Calculated properties

Compound  Symmetry  System  experimental value  Theory  Remark  Result
CoCl(ad) + H(ad) → Co(ad) + HCl(ad) on Co/Si-terminated CoSi2(110)  -  -  -  RPBE//rev-vdW-DF2  -  activation energy relative to the separately adsorbed reactants 0.59 eV
monoclinic ZrO2  P21/c  vacancy of Zr, charge -1, spin 1/2, about C1 symmetry, nucleus: O with 1 O at 1.31 Å and 2 Zr at 2.20 to 2.39 Å, 1.31 Å from the atom with the most spin  -  hybrid DFT (HSE06)  the state is in doubt  isotropic part of the ¹⁷O hyperfine tensor -32.9 MHz; uniaxial hyperfine constant b of the oxygen-17 nucleus (A∥ = a + 2b) -57.5 MHz; CQ(¹⁷O) -13.9 MHz; electric field gradient asymmetry parameter 0.59; integrated spin magnetization in the atom's Voronoi volume 0.322 electrons; PAW-sphere s spin population of the atom 0.006 electrons
amorphous Si3N4 with NH2 and NH surface densities of 4.3 and 4.3 nm⁻², respectively  -  N atom (bonded to 2 C and Mo, and to Si of the surface) of intact adsorbed Mo(NMe2)4, areal coverage of 0.86 per square nanometer  -  r2SCAN ΔSCF on r2SCAN+rVV10 geometries  not checked against measurements; one small patch, and a learned potential made the glass; the surface is metastable, as it has a lower form; partly dissociated, with a bond stretched by over 18%; a bond of the surface opens  core-level N 1s binding-energy shift (relative to N bonded to 2 C and Mo in gaseous Mo(NMe2)4) 0.46 eV; initial-state part of the N 1s shift (relative to N bonded to 2 C and Mo in gaseous Mo(NMe2)4) 1.19 eV; final-state (screening) part of the N 1s shift (relative to N bonded to 2 C and Mo in gaseous Mo(NMe2)4) -0.73 eV
m-hafnium(IV) oxide  -  Hf_i center, charge -1, spin 1/2, about C1 symmetry, nucleus: O with 5 Hf at 2.12 to 2.30 Å, 2.19 Å from the atom with the most spin  -  r2SCAN on HSE06 geometries  -  CQ(¹⁷O) 1.58 MHz; integrated spin magnetization in the atom's Voronoi volume 0.007 electrons
δ-MoN  P63mc  -  -  optB88-vdW//rev-vdW-DF2  not checked against measurements  Gf at 200 °C vs. solid Mo and N2 gas at 1 bar (harmonic) -0.359 eV atom⁻¹; Gf at 300 °C vs. solid Mo and N2 gas at 1 bar (harmonic) -0.315 eV atom⁻¹; Gf at 400 °C vs. solid Mo and N2 gas at 1 bar (harmonic) -0.271 eV atom⁻¹
*CH2CNHCH2 → *CH2CNHCH + *H on the Co/Si-terminated CoSi(100) facet  -  -  -  optB88-vdW//rev-vdW-DF2  the same calculation in rev-vdW-DF2 missed its lab check  intrinsic activation energy of the surface step, from the adsorbed reactant 0.49 eV
ZB indium monophosphide  -  Y_In center  -  hybrid DFT (HSE06)  -  stable dopant charge state q (the only one) 0.00 e
4H-carborundum  -  migration of the gold interstitial, path: the lowest for long-range travel within one plane, charge +1  -  hybrid DFT (HSE06)  not checked against measurements  migration energy 0.97 eV
germanium-I  -  Cr_Ge center, total magnetization (μB): 2 for q = 0, 3 for q = -1  Ge (Fd-3m): defect level above the valence band 0.12 eV (for Cr, 300 K, acceptor)  DFT (r2SCAN)  may be a broken-symmetry spin state; this method missed its lab check  (0/-) acceptor level above the valence band 0.32 eV; (0/-) acceptor level below the conduction band 0.13 eV
thermal ALD of Ir on Ir(111) using Ir(C2H4)2(acac) and O3  -  doses: 10 Pa for 2 s then 100 Pa for 10 s, with 5 s purges, acac: acetylacetonate  -  a mean-field microkinetic model on rev-vdW-DF2 (worse than guessing on published processes)  this model missed its lab check; the model has no sink for the precursor's carbon, so any that stays limits growth; saturation is unsure, as dense layers rebuild the surface; the precursor may go on decomposing, so the real window may end far lower; the film may be impure  ALD window start temperature (temperature scan 50 to 400 °C) 150 °C
RuAl/Hf0.5Zr0.5O2/RuAl capacitor (polar Pca2_1 (001) film, (110) electrodes, short-circuited)  -  6-cation-layer film, cation-ordered, RuAl electrodes (CsCl structure) strained to the film's lattice, monodomain, sharp interfaces, polarization referenced to the cubic fluorite phase  -  TASK on r2SCAN+rVV10 geometries  the same calculation in r2SCAN+rVV10 missed its lab check; the film is so thin that its interfaces distort its middle; includes any change in the interface's bonding  electron barrier change ΔΦn upon polarization switching (away from the electrode minus toward it) 0.09 eV
amorphous In-Zn oxide (In:Zn = 1:5)  -  Zn atom (bonded to 4 O; to 5 O without the defect; 2.05 Å from the defect) at an O vacancy (charge +2; the missing O was bonded to 4 Zn; nearest metals Zn at 2.1 Å, Zn at 2.5 Å, Zn at 2.6 Å, Zn at 2.7 Å and Zn at 3.7 Å)  -  HSE06 on r2SCAN geometries  such values missed their lab check; a learned potential made the glass; includes a lasting rearrangement of the glass  ⁶⁷Zn quadrupolar coupling constant C_Q 15.9 MHz
diamond cubic elemental silicon  #227  (Pt_Si + B_Si) complex, charge 0, spin 1/2, about C3v symmetry, nucleus: Si with 4 Si at 2.36 to 2.37 Å, 5.77 Å from the atom with the most spin, mean of 3 alike  -  hybrid DFT (HSE06)  the isotropic part lacks core polarization  isotropic HFCC of ²⁹Si -5.69 MHz; anisotropic ²⁹Si hyperfine constant b (A∥ = a + 2b) -1.42 MHz
Mo(110), with half a layer of O in threefold hollows (2×1)  -  Zr atom (bonded to 3 N and 5 C, and to 2 O of the surface) of intact adsorbed ZrCp(NMe2)3, coverage 0.89 per nm²  -  RPBE ΔSCF on r2SCAN+rVV10 geometries  not checked against measurements; at best metastable, as a reacted form is lower; less sure for a transition metal in a compound  core-level Zr 3d5/2 binding-energy shift (relative to Zr bonded to 3 N and 5 C in gaseous ZrCp(NMe2)3, after adding the adsorbate-free surface's work function) 0.49 eV
CH3NCH on Al/Rh-terminated RhAl(110)  -  -  -  rev-vdW-DF2  -  adsorbate net charge from Bader charge analysis -0.69 e; work function shift on adsorption at 1 adsorbate per 1.01 nm² -0.68 eV; wavenumber of the stiffest harmonic adsorbate mode 3012 1/cm
InGaZnO4 (amorphous)  -  Ga atom (bonded to 4 O; 3.93 Å from the defect) at interstitial H (charge -1; as a hydroxyl; nearest metals Ga at 2.4 Å, Zn at 2.7 Å, In at 2.7 Å, Ga at 2.9 Å and Ga at 3.0 Å)  -  HSE06 on r2SCAN geometries  such values missed their lab check; a learned potential made the glass; metals trap two of the electrons, and in HSE06 such forms are almost never as stable as charge +1; includes a lasting rearrangement of the glass  ⁷¹Ga QCC (C_Q) 16.7 MHz